{"formula": "Al_Hf point defect close to the interface of amorphous HfO2 on amorphous InGaZn4O7", "case": "1.0 Å from interface 1 in a-HfO2, coordinated by 5 O", "xc": "HSE06", "remark": "one site in one model; a metastable level; involves a charge at which the stack's own anions bond to each other; not converged with the cell's size; this method missed its lab check; includes rebonding", "ΔQ (+1/0) [amu^½ Å]": 18.0}
{"formula": "C", "sg": "Fd-3m", "case": "B on C's site next to a vacancy of C, net spin 0 μB at charge +1 and 1 μB at charge 0", "xc": "DD-r2SCAN", "remark": "such barriers missed their lab check, and real ones can be far lower", "ΔEb for hole capture, q = 0 (classical, from potential energy curves along the configuration coordinate) [eV]": 1.22, "Marcus barrier for valence-band hole capture by the 0 charge state [eV]": 1.06}
{"formula": "amorphous GeSe2", "case": "reaction Se-Se + HCl → Se-Cl + H-Se of one molecule with one Se-Se bond, at one 2.44 Å bond picked as typical, with the attacked Se bonded to 1 Ge and 1 Se, and the leaving Se to 1 Ge and 1 Se at an angle of 93° to the bond, at the transition state", "xc": "r2SCAN+rVV10", "remark": "a learned potential made the glass; other bonds change too; the gap nearly closes, so one determinant may be unreliable", "atoms-in-molecules (AIM) charge on the Se undergoing attack [e]": -0.12, "Bader charge on the leaving Se atom [e]": -0.43, "Bader charge on the Cl atom of the molecule [e]": -0.53, "Bader effective charge of the H atom that undergoes transfer [e]": 0.26}
{"formula": "diamond cubic silicon", "case": "substitutional platinum atom adjacent to interstitial oxygen, minimum-energy configuration at every charge state", "xc": "DD-r2SCAN", "(1+/0) donor level above the valence band [eV]": 0.12, "pressure coefficient of the energy separation from the VBM up to the (+1/0) level [meV/GPa]": -7, "linear pressure coefficient of E_CBM − ε(+1/0) [meV/GPa]": -10}